Computed values

Calculations on Cd2HgS2Te (Imm2, No. 44) with PET-MAD-S 1.6 (machine-learned potential) yield a volume of 28.5 Å^3/atom.
Calculations on a neutral tantalum monovacancy (VTa) in Ti2TaNbC3 (R3m, No. 160) (28-atom supercell, referenced to the pure elements) with mBEEF (remark: doubtful: it includes the strain energy of another functional's geometry) yield a defect formation enthalpy ΔH_f of 5.68 eV.
With r2SCAN meta-GGA, we obtain for a sheet of Mo2Se3Te (C2/m) (2 layers) a conduction band minimum below the vacuum level of 3.67 eV.
Calculations on Sc2InN3 (I4/mmm) with DD-r²SCANH yield a calculated energy gap of 1.70 eV.
Calculations on a neutral palladium monovacancy (VPd) in YPdGa2 (Cmcm, No. 63) (32-atom simulation cell) with WC yield a N(E) within ~0.4 eV of E_F of 0.457 states/eV per atom.
Calculations on La substituting for Ca in Ca2NI (P63/mmc) (1 in 16) with AM05 (remark: doubtful) yield a net spin magnetization integrated over the cell of 0.327 Bohr magnetons and a largest local magnetic moment (spin contribution) of 0.070 Bohr magnetons.
Calculations on a tin-on-bismuth substitution (SnBi) in BiSb5Te9 (P3m1, No. 156) (1 in every 4 substituted) with optB86b-vdW yield a calculated ε(lowest unoccupied) − ε(highest occupied) of 0.000 eV.
With DFT (PBEsol), we obtain for an arsenic-on-antimony substitution (AsSb) in Y5Sb3 (P63/mcm, No. 193) (1 in every 12 substituted) a ΔE_sub of -0.23 eV.